DFT results

Q: What does r2SCAN meta-GGA give for Mg-doped Σ11 (113)[1-10] symmetric tilt grain boundary in fcc Rh (most stable site, solute coverage of 1 atom per 0.84 nm²)?
A: The shortest Mg-Rh distance from the solute is 2.72 Å, the Mg solute charge from Bader analysis is 1.61 e and the Voronoi cell volume of the Mg solute is 14.9 Å^3.